## N on O's site with added H near the interface of amorphous SiO2 on amorphous InGaZnO4, 6.5 Å into the amorphous InGaZnO4 from interface 1
TASK results
remark: one site in one model; a metastable level in HSE06; the glass itself may hold the carrier; the passivant doesn't stay bonded at the defect; includes a wider rearrangement of the stack; an unsure charge correction; the same calculation in HSE06 missed its lab check
ε(+4/+3) − E_VBM, a-InGaZnO₄: 0.60 eV
ε(+3/+2) − E_VBM, a-InGaZnO₄: 1.63 eV